{"compound": "GaH9In2", "space_group": "#164", "method": "DFT (PBE)", "energy of formation [eV/atom]": 0.32}
{"compound": "MoReS4", "space_group": "#12", "system": "two-dimensional (2D) nanosheet, 1 layer", "method": "PET-OMAD-S (machine-learned potential)", "remark": "doubtful: it includes the strain energy of another functional's geometry", "energy of formation [eV/atom]": -0.68}
{"compound": "LaScTl9Y", "space_group": "#156", "method": "LAK", "remark": "doubtful: it includes the strain energy of another functional's geometry", "energy of formation [eV/atom]": 0.01}
{"compound": "CSi3", "space_group": "R3m", "method": "DFT (PBEsol)", "energy of formation [eV/atom]": 0.26}
{"compound": "Ga5InTe6", "space_group": "#8", "system": "two-dimensional (2D) nanosheet, 1 layer", "method": "rev-vdW-DF2", "remark": "doubtful: it includes the strain energy of another functional's geometry", "energy of formation [eV/atom]": -0.24}
{"compound": "In2Li3Mg2Ni", "space_group": "#115", "method": "DFT (PBEsol)", "energy of formation [eV/atom]": -0.25}
{"compound": "C2SiTa", "space_group": "#156", "method": "DFT (PBEsol)", "energy of formation [eV/atom]": 0.01}
{"compound": "Ge2NiPd", "space_group": "#11", "method": "DFT (PBEsol)", "energy of formation [eV/atom]": -0.43}
{"compound": "CoLiNaO4Ti", "space_group": "#8", "method": "DFT (PBEsol)", "remark": "doubtful: it includes the strain energy of another functional's geometry", "energy of formation [eV/atom]": -2.22}
{"compound": "ordered GeS0.5Se0.5", "space_group": "#11", "system": "two-dimensional (2D) nanosheet, 1 layer", "method": "DFT-LDA", "remark": "doubtful: it includes the strain energy of another functional's geometry", "energy of formation [eV/atom]": -0.19}
{"compound": "Co4Mo3Si4V", "space_group": "#215", "method": "AM05", "remark": "doubtful: it includes the strain energy of another functional's geometry", "energy of formation [eV/atom]": -0.34}
{"compound": "R-Nb2O5", "space_group": "C2/m", "method": "MACE-MPA-0 (machine-learned potential)", "energy of formation [eV/atom]": -2.74, "experiment": "Nb2O5 (phase not stated): formation enthalpy = -462.96 kcal/mol (298 K)"}